| formula | symmetry | case | theory | remark | result |
|---|---|---|---|---|---|
| a-Ga-Zn-O (cation ratio Ga:Zn = 5:1) | - | O atom (bonded to 3 Ga; 1.91 Å from the defect) at an O vacancy (charge 0; the missing O was bonded to 3 Ga; nearest metals Ga at 1.2 Å, Ga at 1.7 Å, Ga at 2.6 Å, Ga at 3.1 Å and Ga at 3.1 Å) | LAK on r²SCAN geometries | such values missed their lab check; a learned potential made the glass; includes a lasting rearrangement of the glass | ¹⁷O quadrupolar coupling constant C_Q 5.19 MHz |
| hydroxylated (101) surface of α-cristobalite SiO2, 4.9 OH nm⁻², all single silanols | - | reaction O-H* + SbI3 → O-SbI2* + HI (first ligand exchange), 1.63 nm² cell | transition-state theory on rev-vdW-DF2//r²SCAN+rVV10 | r2SCAN+rVV10 missed its lab check on barriers; a higher saddle may lie on the way; the products lie above the transition state | log10 of the rate in s⁻¹ per unoccupied site for gas-phase reactant at 1 Torr crossing the barrier at 100 °C -2.6; log10 of the rate in s⁻¹ per unoccupied site for gas-phase reactant at 1 Torr crossing the barrier at 200 °C -2.2; log10 of the rate in s⁻¹ per unoccupied site for gas-phase reactant at 1 Torr crossing the barrier at 300 °C -2.0; log10 of the rate in s⁻¹ per unoccupied site for gas-phase reactant at 1 Torr crossing the barrier at 400 °C -1.8; log10 k_ads→TS (k in s⁻¹) at 100 °C 1.9; log10 k_ads→TS (k in s⁻¹) at 200 °C 4.0 |
| w-Al0.67Sc0.33N(0001) capacitor (Mo(110) electrodes, shorted, V = 0) | - | 8 cation planes thick, ordered alloy with zigzag chains of the rarer cation, bcc Mo strained to fit the film, single domain, with 1/3 F added for each outermost cation at its top interface, polarized away from the top interface, at the interface that the polarization points toward | r²SCAN+rVV10 | not checked against measurements; an interface reacted | distance along the interface normal from the film's last cations to the 1st electrode layer 2.58 angstrom; electrode rumpling (first atomic layer) 0.42 angstrom; net Bader charge on the half of the electrode adjacent to the interface -3.22 e/nm²; average Bader charge of the film's outermost N atoms -2.21 e; maximum vertical offset Δz of the film's N from its outermost cations (positive toward the electrode) -0.33 angstrom |
| Si28B6P4O75 model of BPSG with three B and two P for every 14 Si | - | reaction Si-O + H2S → Si-SH + H-O of one molecule with one Si-O bond, lowest found in a search over such bonds | rev-vdW-DF2 on r²SCAN+rVV10 geometries | the same calculation in r2SCAN+rVV10 missed its lab check on reaction energies; the glass is a bond-switching model | reaction energy relative to the gas-phase molecule and the pristine glass (negative = exothermic) 0.15 eV |
| fluorinated m-HfO2(-111), F areal density 18.3 × 10¹⁴ cm⁻² | - | reaction Hf* + 4 F* + 3 H(Me2amd)(g) → Hf vacancy + HfF(Me2amd)3(g) + 3 HF(g) (Me2amd = N,N'-dimethylacetamidinate) at a top Hf atom (originally bonded to 6 F; already out on the surface, 6.3 Å from its lattice site), in a rebuilt form of the surface, 1.31 nm² cell | ωB97M-V//r²SCAN+rVV10 | r2SCAN+rVV10 missed its lab check on which materials etch; the surface has many rebuilt forms, and lower ones may exist; the surface is metastable, as it has a lower form | overall reaction energy per atom removed 3.68 eV |
| hydroxylated monoclinic HfO2(001) with 7.6 bridging OH per nm² | - | ordered monolayer of the silanetriol C8H20O3Si (O-H* + R-Si(OH)3 → O-Si(OH)2R* + H2O, R = octyl), 3.79 molecules per nm², 1 per cell | rev-vdW-DF2 | this kind of calculation missed its lab check; such changes were mostly too negative; the silanes aren't cross-linked | work function shift ΔΦ on coating (vacuum-level step, excluding band bending) -0.59 eV |
| vacancy on the Si site near the interface of SiO2 on the polar faces of 4H-polytype SiC, model 3 | - | 3.2 Å into the 4H-SiC from interface 1, the Si face, (0001), of 4H-SiC against SiO2, at a site bonded to 4 C, Fermi level at the VBM of 4H-SiC, against Si | HISS | one site in one model; the defect moves or rebonds away from this site; not checked against measurements | E_form(q = +2) 4.44 eV; E_form(q = +1) 5.72 eV |
| nickel silicide (Ni3Si) | Pm-3m | dissolved Zn, rich limits set by the pure elements or spontaneous vacancies, ignoring other compounds | RPBE on r²SCAN geometries | not checked against measurements | activation energy for interstitial diffusion at equilibrium under Ni-rich conditions, referenced to the most stable site 4.54 eV; activation energy for interstitial diffusion at equilibrium under Si-rich conditions, referenced to the most stable site 4.25 eV |
| cubic diamond (C) | - | N_C-N_C associate, charge +1, spin 1/2, about D3d symmetry | DD-PBE0 on HSE06 geometries | - | total spin population on the C atoms 0.16 electrons; total spin population on the N atoms 0.84 electrons |
| step HCOOH* → HCOO* + H* on p-cymene-precovered Ru(0001) (0.6 p-cymene/nm²) | - | 1.59 nm² cell, cymene: p-cymene | harmonic transition-state theory on r²SCAN+rVV10//rev-vdW-DF2 | the same calculation in rev-vdW-DF2 missed its lab check on clean surfaces' barriers; any barrier to entering the layer is left out | log10(s_r) at 300 °C, with s_r the reactive sticking coefficient without blocking by the layer 0.0 |
| the aqueous cleavage of the Si-C bond of Si(OH)3-CH3 (a cluster model of a low-k organosilicate) by F⁻ | - | 6 further explicit waters, etchant at 1 mol/L, associative path | PBE0-D3(BJ)/SMD//B3LYP-D4 | this method missed its lab check; the change with temperature is unreliable | log10 of the Eyring rate constant per bond (s⁻¹) at 80 °C and 1 M etchant -10.7 |
| amorphous oxide with a metal composition of In:Ga:Zn = 2:3:1 | - | Ga atom (bonded to 4 O; 3.55 Å from the defect) at an O vacancy holding one H (charge +1; as H on metal; the missing O was bonded to 2 In and 2 Ga; nearest metals Ga at 1.9 Å, In at 2.3 Å, Ga at 2.5 Å, In at 2.8 Å and Ga at 3.6 Å) | LAK on r²SCAN geometries | such values missed their lab check; a learned potential made the glass | NQCC C_Q for Ga-71 -17.4 MHz |